With HSE06, we obtain for a magnesium–carbon defect pair (Mg_Si–C_Si) in 4H-silicon carbide in P6_3mc, No. 186 (energetically preferred configuration in each charge state) (remark: not checked against measurements) a lowest principal value of the defect elastic dipole, q = -2, Fermi energy at the valence-band maximum (expansion positive) of -6.9 eV, a second-largest principal value of the elastic dipole tensor Pij at q = -2 with the Fermi level at the valence band edge (positive sign for expansion) of -2.3 eV and a P_max(q = -2, EF = E_VBM), largest eigenvalue of the elastic dipole tensor (positive = expansion) of 0.1 eV.

Calculations on a silicon–carbon defect pair (Si_Hf–C_O) in hafnia (HfO2) in Pca2_1, No. 29 (charge +4, at a 4-fold site of O, C1 symmetry, local vibrational mode: the highest of 5, mainly a stretch of O-C) with RPBE at r2SCAN's lattice (remark: its lab check passed, but had no case like this) yield an ω_harm of 1413 cm-1.

With PBEsol, we obtain for the band of the up-and-down vibration of H bonded to three W (mixed with the in-plane vibration of H bonded to three W; 2 modes per cell) at the reacting site after the step H2 → H* + H* (H2 dissociates at a bond to H) on adsorbate-free W(110) (supercell cross-section 1.1 nm²) (remark: not checked against measurements; the product may have lower forms) a per-cell infrared absorption intensity for light polarized normal to the surface of 0.1 km/mol.

Calculations on an O atom (bonded to 2 Ga and 1 Zn at 1.80 to 1.98 Å) in amorphous Ga-Zn mixed oxide with a molar Ga-to-Zn ratio of 2:1 (sample 6, generated by quenching, no defect introduced) with r2SCAN with semicore states (remark: such values missed their lab check; a learned potential made the glass) yield a C_Q(¹⁷O) of 5.24 MHz.

With rev-vdW-DF2, we obtain for an ordered monolayer of the alcohol C18H38O (R-OH → RO* + ½ H2, R = octadecyl) on pristine RuAl(110) (coverage 5.32 molecules nm⁻², 2 per surface cell) (remark: not checked against measurements; r2SCAN+rVV10's magnetism here may be an artefact) a grafting energy per molecule from the vapour onto the ungrafted surface (favourable when negative) of -2.49 eV, a monolayer formation energy per unit area from the uncoated surface and the gas (negative if favourable) of -13.2 eV/nm² and a WF of the uncoated surface of 4.96 eV.

Calculations on the elementary step CHCHN* → C2H2* + N* at the Co/Si-terminated (110) surface of CoSi2 with harmonic transition-state theory on rev-vdW-DF2 (remark: this method missed its lab check on barriers) yield a base-10 logarithm of the forward reaction rate constant in s⁻¹ at 200 °C of -1.8, a base-10 logarithm of the forward reaction rate constant in s⁻¹ at 300 °C of 0.9, a base-10 logarithm of the forward reaction rate constant in s⁻¹ at 400 °C of 2.7 and a log10 of the site-normalized backward rate constant in s⁻¹ at unit coverages, 300 °C of 4.3.

With HSE06, we obtain for an O vacancy near the interface of Al2O3 on In-terminated InP(001) (1.1 Å into the amorphous Al2O3 from interface 1, the upper cation-terminated (001) face of InP against Al2O3, at a site bonded to 2 Al + 1 In, Fermi level at the VBM of InP, against O2 molecules) (remark: one site in one model; not checked against measurements) a defect formation energy E_f for q = +1 of 3.21 eV and a defect formation energy E_f for q = 0 of 4.37 eV.

With DD-PBE0 on HSE06 geometries, we obtain for a vacancy–niobium defect pair (V_O–Nb_Zr) in monoclinic zirconium dioxide in P2_1/c, No. 14 (charge 0, spin 1/2, on the O site with 4 Zr at a mean 2.21 Å, about C1 symmetry, nucleus: Zr with 7 O at 2.05 to 2.28 Å, 3.41 Å from the atom with the most spin) (remark: hardly checked against measurements for such a metal; the isotropic part is numerically unsure by about 3 MHz; the isotropic part lacks core polarization) an isotropic ⁹¹Zr HFCC of -8.16 MHz.

Calculations on one impact of a neutral 25 eV H atom on a-SiO2 with surface Si–CH3 groups (4.1 nm⁻²) (perpendicular incidence, aimed 0.1 Å off the highest Si atom, path 1.28 Å from H (1.7 Å above the top) and 1.40 Å from C (0.8 Å above the top), substrate at 0 K, depths from the host's highest atom, positive downward, negative above) with r2SCAN molecular dynamics (remark: the pseudopotentials make the closest collision's repulsion too low; one trajectory, not a mean; a learned potential made the glass) yield a potential energy change at 0.1 fs of -0.01 eV, a potential energy change at 1 fs of -0.01 eV, a potential energy change at 2 fs of 0.04 eV, a potential energy change at 2.9 fs of 0.27 eV, a potential energy change at 3.8 fs of 0.88 eV and a potential energy change at 4.7 fs of 1.69 eV.

Calculations on an yttrium–titanium defect pair (Y_Al–Ti_Al) in 2H-aluminum nitride (charge -1, spin 1, about Cs symmetry, nucleus: Y with 5 N at 2.12 to 2.80 Å, part of the defect, 3.11 Å from the atom with the most spin) with r2SCAN on HSE06 geometries (remark: hardly checked against measurements for such a metal; the isotropic part lacks core polarization) yield an isotropic HFCC of ⁸⁹Y of 2.32 MHz and an A_dip(⁸⁹Y) (A∥ = A_iso + 2A_dip) of -0.44 MHz.

With HSE06, we obtain for a zirconium-on-calcium substitution in fluorite calcium fluoride (remark: a further charge may be stable) a lowest stable charge state of -2 e.

Calculations on the recoil ejection of GeCl from the surface of initially bare Ge(100), with buckled dimers (p(2×2)), then modified (added Cl: 6.3 per nm²) (kick along the outward normal to the group GeCl as a whole, which has 3 Ge-Ge bonds to the surface and whose Ge lies 2.03 Å below the highest atom, 1.28 nm² cell at 0 K, one trajectory after a recoil of 6.591 eV) with r2SCAN molecular dynamics yield a peak restoring force on the GeCl group of 3.54 eV/Å, a GeCl displacement along the outward normal at peak force of 0.950 Å, an angle between the GeCl velocity and the surface normal at the moment of escape of 12 deg, a lateral center-of-mass kinetic energy of GeCl upon detachment from the surface of 0.03 eV, an internal (rotational + vibrational) kinetic energy of the ejected GeCl as it comes clear of 0.19 eV and an instantaneous kinetic energy of the substrate atoms as the GeCl breaks clear of 0.66 eV.